First-principles data

Task: estimate the r2SCAN meta-GGA result for interstitial Ca in amorphous SiOCN containing 11% H (defect charge +2, energetically preferred site of each cell, arithmetic mean over cells) (remark: the glass is a bond-switching model).
Answer: QB(Ca) 1.71 e and total magnetisation 0.0 Bohr magnetons